| formula | system | method | remark | result |
|---|---|---|---|---|
| an N dangling bond (backed by two Si) near the interface of Si3N4 on the polar faces of GaN | 3.3 Å into the amorphous Si3N4 from interface 2, the N face, (000-1), of GaN against Si3N4, total charge 0, reaction: N• + H2 → N-H + H | RPBE | one path at one site in one model; the released atom ends up bonded, not free; more than one step, with one saddle converged; not checked against measurements | energy at the top of the minimum-energy path relative to the unreacted neutral dangling bond and isolated H$_{2}$ 1.05 eV |
| an N dangling bond (backed by three Ga) near the interface of Al2O3 on GaN(0001) | 1.0 Å into the GaN from interface 2, the N face, (000-1), of GaN against Al2O3, total charge 0, reaction: N• + H2 → N-H + H | RPBE | one path at one site in one model; no saddle lies above both ends; not checked against measurements | energy at the top of the minimum-energy path relative to the unreacted neutral dangling bond and isolated H$_{2}$ 0.90 eV |
| near-interface Si dangling bond backed by three C, SiO$_{2}$ on the polar faces of 4H-SiC, model 3 | 0.6 Å into the 4H-SiC from interface 1, the Si face, (0001), of 4H-SiC against SiO2, total charge 0, reaction: Si• + H2 → Si-H + H | r2SCAN | one path at one site in one model; the released atom ends up bonded, not free; the same calculation in HSE06 missed its lab check | energy at the top of the minimum-energy path relative to the unreacted neutral dangling bond and isolated H$_{2}$ 0.58 eV; final-state energy relative to the isolated neutral dangling bond and gas-phase H$_{2}$ -1.58 eV; asymptotic reaction energy (separated reactants to separated products) 0.77 eV |
| N dangling bond (backed by two Si and one Ga) near the interface of Si$_{3}$N$_{4}$ on the polar faces of Al$_{0.25}$Ga$_{0.75}$N | 1.5 Å into the amorphous Si3N4 from interface 1, the metal face, (0001), of Al0.25Ga0.75N against Si3N4, total charge 0, reaction: N• + H2 → N-H + H | LC-ωPBE | one path at one site in one model; the bonds that change differ from those named; the released atom ends up bonded, not free; more than one step, with one saddle converged; not checked against measurements | energy at the top of the minimum-energy path relative to the unreacted neutral dangling bond and isolated H$_{2}$ 1.27 eV |
| a Ge dangling bond (backed by three Si) near the interface of SiO2 on relaxed Si0.75Ge0.25(001) | 0.5 Å into the Si0.75Ge0.25 from interface 2, total charge 0, reaction: Ge• + H2 → Ge-H + H | HSE06 | one path at one site in one model; the released atom ends up bonded, not free; this method missed its lab check | energy at the top of the minimum-energy path relative to the unreacted neutral dangling bond and isolated H$_{2}$ 1.07 eV; final-state energy relative to the isolated neutral dangling bond and gas-phase H$_{2}$ 0.13 eV; asymptotic reaction energy (separated reactants to separated products) 1.25 eV |
| Si dangling bond back-bonded to two Si atoms and one O atom near the interface of the HfO$_{2}$/nitrided SiO$_{2}$/Si(001) stack | 0.4 Å into the Si from interface 4, the lower (001) face of Si against SiO2, total charge 0, reaction: Si• + H2 → Si-H + H | r2SCAN | one path at one site in one model; the released atom ends up bonded, not free; more than one step, with one saddle converged; the same calculation in HSE06 missed its lab check | energy at the top of the minimum-energy path relative to the unreacted neutral dangling bond and isolated H$_{2}$ 0.93 eV |
| Si dangling bond backed by two Si and one Ge near the interface of the HfO$_{2}$/SiO$_{2}$ stack on Si$_{0.5}$Ge$_{0.5}$(001) strained to Si | 0.6 Å into the Si0.5Ge0.5 from interface 4, the lower (001) face of Si0.5Ge0.5 against SiO2, total charge 0, reaction: Si• + H2 → Si-H + H | LC-ωPBE | one path at one site in one model; the released atom ends up bonded, not free; more than one step, with one saddle converged; the same calculation in HSE06 missed its lab check | energy at the top of the minimum-energy path relative to the unreacted neutral dangling bond and isolated H$_{2}$ 1.33 eV |
| threefold-coordinated Si atom with one dangling bond and three Si neighbours, near the interface between SiO$_{2}$ and Si(001) (model no. 3) | 0.8 Å into the Si from interface 2, total charge 0, reaction: Si• + H2 → Si-H + H | r2SCAN | one path at one site in one model; a doubtful saddle; no saddle lies above both ends; the same calculation in HSE06 missed its lab check | energy at the top of the minimum-energy path relative to the unreacted neutral dangling bond and isolated H$_{2}$ 1.33 eV |
| Ga dangling bond with two As and one O back-bond near the Al$_{2}$O$_{3}$/cation-terminated In$_{0.5}$Ga$_{0.5}$As(001) interface | 0.5 Å into the In0.5Ga0.5As from interface 2, the lower cation-terminated (001) face of In0.5Ga0.5As against Al2O3, total charge 0, reaction: Ga• + H2 → Ga-H + H | r2SCAN+rVV10 | one path at one site in one model; the released atom ends up bonded, not free; not checked against measurements | energy at the top of the minimum-energy path relative to the unreacted neutral dangling bond and isolated H$_{2}$ 0.88 eV; asymptotic reaction energy (separated reactants to separated products) 1.62 eV |
| •Ga≡N3 defect near the SiO$_{2}$/GaN(1$\bar{1}$00) interface | 0.7 Å into the GaN from interface 2, total charge 0, reaction: Ga• + H2 → Ga-H + H | RPBE | one path at one site in one model; a doubtful saddle; no saddle lies above both ends; not checked against measurements | energy at the top of the minimum-energy path relative to the unreacted neutral dangling bond and isolated H$_{2}$ 1.85 eV |
| near-interface N dangling bond back-bonded to three Al atoms in Al$_{2}$O$_{3}$/Al$_{0.25}$Ga$_{0.75}$N(0001) | 1.1 Å into the Al0.25Ga0.75N from interface 2, the N face, (000-1), of Al0.25Ga0.75N against Al2O3, total charge 0, reaction: N• + H2 → N-H + H | RPBE | one path at one site in one model; the H2 is bound to the site; the released atom ends up bonded, not free; a doubtful saddle; no saddle lies above both ends; not checked against measurements | energy at the top of the minimum-energy path relative to the unreacted neutral dangling bond and isolated H$_{2}$ 0.86 eV |
| near-interface N dangling bond back-bonded to two Si for Si$_{3}$N$_{4}$ on Si(001) | 3.3 Å into the amorphous Si3N4 from interface 1, total charge 0, reaction: N• + H2 → N-H + H | HSE06 | one path at one site in one model; the bonds that change differ from those named; an end point may not be fully relaxed; more than one step, with one saddle converged; not checked against measurements | energy at the top of the minimum-energy path relative to the unreacted neutral dangling bond and isolated H$_{2}$ 0.54 eV |
| near-interface N dangling bond back-bonded to two Si for Si$_{4}$O$_{5}$N$_{2}$ on Si(001) | 4.6 Å into the amorphous Si4O5N2 from interface 2, total charge 0, reaction: N• + H2 → N-H + H | HSE06 | one path at one site in one model; not checked against measurements | energy at the top of the minimum-energy path relative to the unreacted neutral dangling bond and isolated H$_{2}$ 0.30 eV; final-state energy relative to the isolated neutral dangling bond and gas-phase H$_{2}$ -0.49 eV; asymptotic reaction energy (separated reactants to separated products) -0.50 eV |